Q: What does vdW-DF2 give for ZrTi7Si8 (Pmmm, no. 47)?
A: The E_f is -0.25 eV per atom.

Q: What does SevenNet-0+D3(BJ) (machine-learned potential) give for Al3InO6 (Pc)?
A: The E_f is -2.67 eV per atom.

Q: What does DFT-PBE give for aluminum tantalate (Cmc2_1, no. 36) (remark: doubtful: it includes the strain energy of another functional's geometry)?
A: The E_f is -2.66 eV per atom.

Task: estimate the MACE-MPA-0 (machine-learned potential) result for Mn2Ni (P4/nmm, no. 129).
Answer: E_f -0.03 eV per atom

Task: estimate the DFT-PBEsol result for HfWTi2O8 (Imm2, no. 44).
Answer: E_f -2.89 eV per atom

Q: What does DFT (LDA) give for Cd6SeTe5 (P3m1, no. 156) (remark: doubtful: it includes the strain energy of another functional's geometry)?
A: The E_f is -0.36 eV per atom.

Q: What does PET-OMat-S (machine-learned potential) give for PtPd2 (Immm, no. 71)?
A: The E_f is -0.03 eV per atom.

Q: What does DFT-PBE give for AsNiO3 (R-3c, no. 167) (remark: not the ground state; doubtful: it includes the strain energy of another functional's geometry)?
A: The E_f is -0.59 eV per atom.

Task: estimate the PET-MAD-S 1.6 (machine-learned potential) result for TaZr2NbSi4 (Pmmm, no. 47).
Answer: E_f -0.36 eV per atom

Q: What does DFT-PBEsol give for MnFeCo2 (P2/m)?
A: The E_f is 0.10 eV per atom.

Task: estimate the SevenNet-l3i5+D3(BJ) (machine-learned potential) result for SnSSe (Cm, no. 8) (Cm order with 42% unlike pairs).
Answer: E_f -0.45 eV per atom

Q: What does WC give for ScSb2FeO6 (R3m, no. 160) (remark: doubtful: it includes the strain energy of another functional's geometry)?
A: The E_f is -1.80 eV per atom.

Task: estimate the AM05 result for cubic cesium lead chloride (Pm-3m, no. 221) (remark: doubtful: it includes the strain energy of another functional's geometry).
Answer: E_f -1.49 eV per atom

Task: estimate the optB88-vdW result for ZrPtS4 (P2/m, no. 10) (remark: doubtful: it includes the strain energy of another functional's geometry).
Answer: E_f -1.14 eV per atom

Task: estimate the DFT-r2SCAN result for Ca2HfZrO6 (P4/mmm).
Answer: E_f -3.44 eV per atom

Q: What does DFT-PBEsol give for ZrPd3Si3Ge (Pm)?
A: The E_f is -0.53 eV per atom.

Task: estimate the DFT-PBE result for MoSnS3Se (P3m1) (remark: doubtful: it includes the strain energy of another functional's geometry).
Answer: E_f -0.33 eV per atom

Q: What does DFT-PBEsol give for CaMgCl4 (P4/mmm)?
A: The E_f is -2.03 eV per atom.

Task: estimate the DFT-PBE result for rutile-type zirconia (remark: doubtful: it includes the strain energy of another functional's geometry).
Answer: E_f -3.41 eV per atom
Experimentally, ZrO2 (baddeleyite, P21/c) has a formation enthalpy of -258.2 kcal/mol.

Q: What does MACE-MPA-0+D3(BJ) (machine-learned potential) give for CaMgO4 (P21/c)?
A: The E_f is -2.06 eV per atom.

Q: What does DFT-r2SCAN give for GaAlInP3 (P3m1, no. 156) (P3m1 order with 50% unlike pairs)?
A: The E_f is -0.52 eV per atom.

Task: estimate the DFT (LDA) result for NbV3O8 (Cmmm) (remark: doubtful: it includes the strain energy of another functional's geometry).
Answer: E_f -2.78 eV per atom

Task: estimate the SevenNet-l3i5 (machine-learned potential) result for Ba2HfSnSe6 (P-3m1, no. 164).
Answer: E_f -1.32 eV per atom

Task: estimate the DFT-r2SCAN result for HfZrGe2O8 (C222) (remark: doubtful: it includes the strain energy of another functional's geometry).
Answer: E_f -2.72 eV per atom

Task: estimate the DFT-PBEsol result for PbHgS2 (R-3m) (remark: doubtful: it includes the strain energy of another functional's geometry).
Answer: E_f -0.29 eV per atom

Q: What does DFT-PBEsol give for a sheet of BiSbS3?
A: The E_f is -0.30 eV per atom.

Task: estimate the DFT-PBE result for LiCaAlP2 (Pmmm).
Answer: E_f -0.28 eV per atom

Task: estimate the MACE-MPA-0 (machine-learned potential) result for NaLiS2 (P-6m2, no. 187).
Answer: E_f -0.84 eV per atom

Q: What does DFT-PBEsol give for Mg2ZnO3 (C2/m) (C2/m order with 50% unlike pairs)?
A: The E_f is -2.35 eV per atom.

Task: estimate the PET-OMat-S (machine-learned potential) result for Cu2CoSnTe4 (C2, no. 5).
Answer: E_f -0.08 eV per atom

Task: estimate the DFT-PBEsol result for InAg7O4 (C2/m, no. 12).
Answer: E_f -0.14 eV per atom

Q: What does PBE+U give for KNa3Ni4F12 (Pm, no. 6)?
A: The E_f is -2.62 eV per atom.